Computed values

With PBE0, we obtain for 2H-WTe2 (P63/mmc) a calculated smallest direct gap of 2.176 eV.

Calculations on Ge4SSe2Te (Pm) with PBEsol yield a calculated smallest direct gap of 0.694 eV.

With PBE, we obtain for ScBiO3 (scandium bismuth oxide) (P6_3/mmc) a calculated smallest direct gap of 1.797 eV.

With HSE06, we obtain for Sc2O3 (scandium oxide) (R-3c) a calculated smallest direct gap of 6.178 eV. Measurements on Sc2O3 (cubic, Ia-3) find a band gap of 6.0 eV.